Computed values

At the r2SCAN+rVV10 level, tetragonal (P42/nmc) Hf0.5Zr0.5O2 co-doped with 6.25 at.% Ge and 6.25 at.% Ti (cation basis) (σ = 0, single SQS configuration, Hf14Zr14Ge2Ti2O64) shows an effective coordination number of Ge of 4.0, a mean bond length of Ge of 1.787 Å, an effective coordination number of Hf of 6.4, a mean bond length of Hf of 2.125 Å, an effective coordination number of Zr of 6.4 and a mean bond length of Zr of 2.134 Å.
At the r2SCAN+rVV10 level, antipolar orthorhombic (Pbca) ZrO2 with Ge on 12.5% of the cation sites, with the dopants filling adjacent cation planes in turn, normal to the polar phase's c axis (unstrained Zr28Ge4O64 supercell) shows an effective coordination number of Ge of 5.5, a mean bond length of Ge of 1.917 Å, an effective coordination number of Zr of 6.7, a mean bond length of Zr of 2.143 Å, an effective coordination number of O of 3.2 and a mean bond length of O of 2.103 Å.
At the r2SCAN+rVV10 level, ZrO2, tetragonal, S.G. P42/nmc, 6.25% of cation sites occupied by Ge (lattice-matched to the polar phase's (001) plane under +1% biaxial strain, own minimum-energy orientation, cation disorder from a single Zr30Ge2O64 SQS) (remark: the tetragonal cell is distorted, and is tetragonal only on average) shows an effective coordination number of Ge of 4.0, a mean bond length of Ge of 1.787 Å, an effective coordination number of Zr of 6.2, a mean bond length of Zr of 2.134 Å, an effective coordination number of O of 2.9 and a mean bond length of O of 2.099 Å.
According to r2SCAN+rVV10, polar orthorhombic Hf0.5Zr0.5O2 (space group 29) with a cation-site Ge fraction of 6.25% (lattice-matched to the polar phase's (001) plane under -1% biaxial strain, own minimum-energy orientation, cation disorder from a single Hf15Zr15Ge2O64 SQS) has an effective coordination number of Ge of 5.7, a mean bond length of Ge of 1.924 Å, an effective coordination number of Hf of 6.6, a mean bond length of Hf of 2.116 Å, an effective coordination number of Zr of 6.6 and a mean bond length of Zr of 2.133 Å.
At the r2SCAN+rVV10 level, ZrO2, tetragonal, S.G. P42/nmc, 12.5% of cation sites occupied by Ge (σ = 0, single SQS configuration, Zr28Ge4O64) (remark: the tetragonal cell is distorted, and is tetragonal only on average) shows an effective coordination number of Ge of 4.8, a mean bond length of Ge of 1.850 Å, an effective coordination number of Zr of 6.4, a mean bond length of Zr of 2.135 Å, an effective coordination number of O of 2.9 and a mean bond length of O of 2.078 Å.
According to r2SCAN+rVV10, polar orthorhombic ZrO2 (space group 29) with a cation-site Ge fraction of 9.38% (σ = 0, single SQS configuration, Zr29Ge3O64) (remark: the polar phase is strongly distorted) has an effective coordination number of Ge of 5.3, a mean bond length of Ge of 1.897 Å, an effective coordination number of Zr of 6.3, a mean bond length of Zr of 2.129 Å, an effective coordination number of O of 3.1 and a mean bond length of O of 2.098 Å.
According to r2SCAN+rVV10, a (100) superlattice of rutile TiO2 and GeO2 (3 and 3 cation planes in turn, stress-free, space group P2/m) (remark: not checked against measurements) has an effective coordination number of Ge of 6, a largest displacement of Ge from its ideal site of 0.09 Å and a largest displacement of O from its ideal site of 0.11 Å.
At the r2SCAN+rVV10 level, Ge-doped m-ZrO2 (space group P21/c), 6.25 cat.% Ge, with uncompensated O vacancies at 1.56% of O sites (σ = 0, single SQS configuration, Zr30Ge2O63) shows an effective coordination number of Ge of 4.3, a mean bond length of Ge of 1.942 Å, an effective coordination number of Zr of 6.6, a mean bond length of Zr of 2.134 Å, an effective coordination number of O of 3.3 and a mean bond length of O of 2.123 Å.